Calculated properties

orthorhombic Cu₂InRh in Pmm2 | optB88-vdW | density of states within about 0.2 eV of the Fermi level 0.453 states/eV per atom
tetragonal CuIn₃Zr₄ in P4/mmm | DFT (PBEsol) | lowest optical phonon at the zone centre (negative if imaginary) 54.02 cm⁻¹